Simulation summary

Calculations on Hf-site Nb complexed with O-site N in m-hafnium(IV) oxide (charge -1, spin 1/2, on the O site with 4 Hf at a mean 2.20 Å, about C1 symmetry, nucleus: Nb with 6 O at 2.05 to 2.26 Å and 1 N at 2.12 Å, part of the defect and with the most spin) with HSE06 (remark: transition-metal guests' couplings missed their lab check; much of the isotropic part may be the PAW potential's error; the PAW potential put a test molecule's isotropic part far off; the orbital term is left out, and may be large) yield a ⁹³Nb isotropic hyperfine coupling constant of -259 MHz.